Simulation summary

formula  case  method  result
(110) face of GaP, otherwise bare  reaction H2(g) + CH3* → H* + CH4(g) (exchange with a surface group; the molecule's H atom bonds to the surface group's C atom, and the rest of the molecule stays on the surface) at a surface Ga atom, H* on a neighboring P, 1.25 nm² periodic cell  r²SCAN+rVV10  TS bond length of the new H-C bond 1.46 Å; H-H distance at the transition state (a bond that the reaction breaks) 1.00 Å; saddle-point distance R(Ga···C) of the bond broken in the reaction 2.16 Å; lower limit on ν<sub>i</sub> of the TS imaginary mode 1087 1/cm
H-saturated Si(100)-2×1 (two H per dimer, one on each Si)  reaction Si-H* + AlMeCl2 → Si-AlCl2* + CH4 (ligand exchange on a hydrogen-ended surface), lateral cell size 1.18 nm²  r²SCAN+rVV10  TS bond length of the new H-C bond 1.55 Å; TS bond length of the new Al-Si bond 2.59 Å; saddle-point distance R(Si···H) of the bond broken in the reaction 1.90 Å; saddle-point distance R(Al···C) of the bond broken in the reaction 2.07 Å; lower limit on ν<sub>i</sub> of the TS imaginary mode 1201 1/cm